Simulation summary

crystal  symmetry  case  theory  remark  E_rel (reference: Pm ordering, 50% unlike pairs) [meV atom⁻¹]
Mo4S5Se3  Pm, monoclinic  Pm ordered phase, 35% dissimilar pairs  r²SCAN+rVV10  doubtful: it includes the strain energy of another functional's geometry  5.995
HfTaN  Pmn2_1, orthorhombic  Pmn21 ordered phase, 42% dissimilar pairs  optB88-vdW  doubtful: it includes the strain energy of another functional's geometry  6.470